Computed values

Ca2Zn3Sn (space group Fmmm, orthorhombic) was studied in r²SCAN, where its imaginary dielectric function ε2 (interband only) at 0.5 eV equals 32, its imaginary dielectric function ε2 (interband only) at 0.75 eV equals 55, its imaginary dielectric function ε2 (interband only) at 1 eV equals 34, its imaginary dielectric function ε2 (interband only) at 1.25 eV equals 32, its imaginary dielectric function ε2 (interband only) at 1.5 eV equals 23 and its imaginary dielectric function ε2 (interband only) at 2 eV equals 20. LiPdGa2 (space group Fm-3m) was studied in r²SCAN, where its imaginary dielectric function ε2 (interband only) at 3 eV equals 17 and its imaginary dielectric function ε2 (interband only) at 5 eV equals 5.9. Within r²SCAN, SrAgZn (space group P-6m2) is found to have an imaginary dielectric function ε2 (interband only) at 0.5 eV of 62, an imaginary dielectric function ε2 (interband only) at 0.75 eV of 18, an imaginary dielectric function ε2 (interband only) at 1 eV of 8.6, an imaginary dielectric function ε2 (interband only) at 1.25 eV of 17, an imaginary dielectric function ε2 (interband only) at 1.5 eV of 17 and an imaginary dielectric function ε2 (interband only) at 2 eV of 9.1. BaRhAl11 (space group C2/m, monoclinic) was studied in r²SCAN, where its imaginary dielectric function ε2 (interband only) at 3 eV equals 16 and its imaginary dielectric function ε2 (interband only) at 5 eV equals 5.1. Sr2Ni4Ga3 (space group Cmce) was studied in r²SCAN, where its imaginary dielectric function ε2 (interband only) at 3 eV equals 9.8 and its imaginary dielectric function ε2 (interband only) at 5 eV equals 5.2. Within r²SCAN, Y2AgSe (space group Cmcm, orthorhombic) is found to have an imaginary dielectric function ε2 (interband only) at 0.5 eV of 60, an imaginary dielectric function ε2 (interband only) at 0.75 eV of 42, an imaginary dielectric function ε2 (interband only) at 1 eV of 28, an imaginary dielectric function ε2 (interband only) at 1.25 eV of 21, an imaginary dielectric function ε2 (interband only) at 1.5 eV of 16 and an imaginary dielectric function ε2 (interband only) at 2 eV of 6.7. Sc3Ni2Ru (space group P4/mmm, tetragonal) was studied in r²SCAN, where its imaginary dielectric function ε2 (interband only) at 0.5 eV equals 68, its imaginary dielectric function ε2 (interband only) at 0.75 eV equals 48, its imaginary dielectric function ε2 (interband only) at 1 eV equals 33, its imaginary dielectric function ε2 (interband only) at 1.25 eV equals 16, its imaginary dielectric function ε2 (interband only) at 1.5 eV equals 14 and its imaginary dielectric function ε2 (interband only) at 2 eV equals 9.8. Au4ZnIn (space group Imma, orthorhombic) was studied in r²SCAN, where its imaginary dielectric function ε2 (interband only) at 0.5 eV equals 82, its imaginary dielectric function ε2 (interband only) at 0.75 eV equals 40, its imaginary dielectric function ε2 (interband only) at 1 eV equals 28, its imaginary dielectric function ε2 (interband only) at 1.25 eV equals 26, its imaginary dielectric function ε2 (interband only) at 1.5 eV equals 22 and its imaginary dielectric function ε2 (interband only) at 2 eV equals 8.2.